- CsVSe2 (001) surface (space group C2/c), film 5.3 angstroms in thickness: PBEsol ionization potential (IP) 4.28 eV
- ScAgSe2 (001) surface (space group P212121), film 13.1 angstroms in thickness: PBEsol ionization potential (IP) 5.74 eV
- In3AsSSe2 (100) surface (space group Pmn21), film 10.3 angstroms in thickness: r²SCAN+D3(BJ)-ATM ionization potential (IP) 5.65 eV
- In4PSb3 (11-20) surface (space group R3m), film 11.2 angstroms in thickness: SG4 ionization potential (IP) 4.54 eV
- Pb4S3Se (100) surface (space group Pmmn), film 10.5 angstroms in thickness: MGGAC ionization potential (IP) 4.52 eV
- Pd3V2S8, sheet: HSE06 ionization potential (IP) 7.62 eV
- Ga8Te3Se5, two-dimensional (2D) nanosheet: HSE06 (remark: doubtful) ionization potential (IP) 6.10 eV
- La2AsSb (11-20) surface (space group P63/mmc), film 6.6 angstroms in thickness: PBEsol ionization potential (IP) 3.45 eV
- Fr2NaAlCl6 (110) surface (space group Fm-3m), film 7.3 angstroms in thickness: sX-LDA ionization potential (IP) 7.44 eV
- Cu2SnCl6, two-dimensional (2D) nanosheet: vdW-DF2 ionization potential (IP) 6.35 eV
- InSb3S2Te4 (space group P1), two-dimensional (2D) nanosheet, 1L: rVV10 ionization potential (IP) 5.59 eV
- CuSiAsS (11-20) surface (space group R3m), film 7.5 angstroms in thickness: r²SCAN+SOC ionization potential (IP) 5.34 eV
- Sn2Se3Te (space group Pm), sheet, 1 layer: rev-vdW-DF2 (remark: doubtful) ionization potential (IP) 5.70 eV
- α-Mg2C3 (001) surface, film 9.3 angstroms in thickness: HISS ionization potential (IP) 4.16 eV
- BaMgF4 (space group Cmc21), (010) surface, 21.9 Å film: HSE12 ionization potential (IP) 9.86 eV
- Li2TeI6 (space group R-3), two-dimensional (2D) nanosheet, 2 layers thick: r²SCAN+rVV10+SOC ionization potential (IP) 6.43 eV
- Ca2AlGeAs (010) surface (space group P21/m), film 16.9 angstroms in thickness: EV93 ionization potential (IP) 3.37 eV
- 1T-PdSe2 (space group P-3m1), sheet, 1 layer: HSEsol ionization potential (IP) 5.83 eV
- Rb2TeO2F4 (101) surface (space group I4/m), film 20.4 angstroms in thickness: r²SCAN+D4 ionization potential (IP) 6.64 eV
- FeBi2F8 (010) surface (space group C2/m), film 7.3 angstroms in thickness: HISS ionization potential (IP) 6.93 eV
- CaZrO3 (10-11) surface (space group R-3), film 9.2 angstroms in thickness: HSE12s ionization potential (IP) 6.35 eV
- SbSeCl, sheet: r2SCAN (remark: doubtful) ionization potential (IP) 6.04 eV
- SrPd2P4 (100) surface (space group I4/mmm), film 13.8 angstroms in thickness: HSE06 ionization potential (IP) 4.49 eV
- Ca2NbN3 (space group C2/c), (001) surface, 10.5 Å film: LDA ionization potential (IP) 3.42 eV
- SrSn2Te3 (010) surface (space group C2/m), film 20.5 angstroms in thickness: HISS ionization potential (IP) 5.21 eV
- α-GaBr2 (001) surface, film 15.0 angstroms in thickness: HSEsol ionization potential (IP) 7.31 eV
- Cs3AgF4 (100) surface (space group Immm), film 6.0 angstroms in thickness: PBEsol ionization potential (IP) 2.84 eV
- YAgSe2 (001) surface (space group P212121), film 13.6 angstroms in thickness: r²SCAN+rVV10+SOC ionization potential (IP) 6.14 eV
- GaGeSe (space group R-3m), two-dimensional (2D) nanosheet, 2 layers thick: SCAN+rVV10 ionization potential (IP) 5.15 eV
- TiS2 (space group P63mc), two-dimensional (2D) nanosheet, 5 layers thick: rVV10 (remark: doubtful) ionization potential (IP) 5.97 eV
- K2BaCd2Te4 (010) surface (space group C2/m), film 6.9 angstroms in thickness: HISS ionization potential (IP) 3.63 eV
- HgZn4S4Se (100) surface (space group Imm2), film 7.8 angstroms in thickness: PBEsol+D3(BJ) ionization potential (IP) 5.56 eV